* amorphous InGaZnO4 with a low mass density of 5.24 g cm⁻³, O atom (neighbours Ga at 1.85 Å (which has 4 O), Zn at 2.10 Å (4 O), In at 2.22 Å (5 O), In at 2.25 Å (5 O)), pristine, quenched model 7: DFT (r2SCAN) (remark: not checked against measurements; a learned potential made the glass) initial-state O 1s core-level shift (CLS) from the mean O binding energy in the defect-free film 0.17 eV